Compound; Symmetry; Method; Largest atomic magnetic moment [Bohr magnetons]; Magnetization [T]; min(E_non-FM) − E_FM [meV per magnetic atom]
Ra6Ni2O9; I4/m, tetragonal; r2SCAN+U; 1.87; 0.00; -1